Computed values

LAK on r2SCAN geometries predicts that an O atom (bonded to 1 In and 2 Ga; 3.91 Å from the defect) at interstitial H (charge +1; as a hydroxyl; nearest metals Ga at 2.5 Å, In at 2.7 Å, Zn at 3.0 Å, In at 3.2 Å and Ga at 3.6 Å) in amorphous InGaZnO4 (cooled at 270 K/ps) (remark: such values missed their lab check; a learned potential made the glass) has a C_Q (e²qQ/h) of ¹⁷O of 4.50 MHz.